{"compound": "calcium fluoride", "space_group": "Fm-3m", "system": "complex formed by oxygen replacing fluorine and oxygen replacing fluorine, charge 0, atom: Ca with 2 O at 2.25 to 2.26 Å and 6 F at 2.30 to 2.38 Å, 2.3 Å from the defect", "method": "HSE06 ΔSCF on r2SCAN geometries", "remark": "such values missed their lab check, which had only other elements", "ΔEB(Ca 2p) relative to the perfect crystal [eV]": -0.97}